La2InSi2 (space group #55), (100)-oriented surface, terminated by a half layer of La over Si; r²SCAN; directionally averaged tensile surface stress: 0.3 N/m
BiAlO4 (space group #65), (331)-oriented surface, terminated by O over BiAlO2; r²SCAN; directionally averaged tensile surface stress: 0.2 N/m
Eu5Pb3 (space group #140), (211)-oriented surface, terminated by Eu over Eu and Eu; r²SCAN; directionally averaged tensile surface stress: 0.9 N/m
CsNdO2 (space group #194), (0001)-oriented surface, terminated by a half layer of Cs over O; r²SCAN; directionally averaged tensile surface stress: 0.6 N/m
silver hollandite (AgMn4O8), (110)-oriented surface, terminated by a half layer of Ag over O; r²SCAN; directionally averaged tensile surface stress: -0.2 N/m
RbVP2S7 (space group #5), (001)-oriented surface, terminated by a half layer of Rb over S; r2SCAN+rVV10; directionally averaged tensile surface stress: -0.1 N/m
C28H26Mn2N4O10 (space group P-1), (110) surface, ending in H over MnCH; r2SCAN+rVV10; directionally averaged tensile surface stress: 0.3 N/m
Mo3NiB3 (space group #63), (001)-oriented surface, terminated by a half layer of Ni over MoB; r²SCAN; directionally averaged tensile surface stress: 3.8 N/m
pre-perovskite PbTiO3 (space group #87), (001)-oriented surface, terminated by a half layer of PbTiO3 over PbTiO3; r²SCAN; directionally averaged tensile surface stress: 0.8 N/m
CeAu4Cd2 (space group I4/mmm), (100) surface, ending in half a plane of CeCd2 over 2 Au; r²SCAN; directionally averaged tensile surface stress: 0.5 N/m
Sb2Te5 (space group #12), (20-1)-oriented surface, terminated by Te over Te and Sb; r2SCAN+rVV10; directionally averaged tensile surface stress: 0.0 N/m
AgCdAlTe3 (space group #8), (010)-oriented surface, terminated by AgCdAlTe3 over AgCdAlTe3; r2SCAN+rVV10; directionally averaged tensile surface stress: 0.5 N/m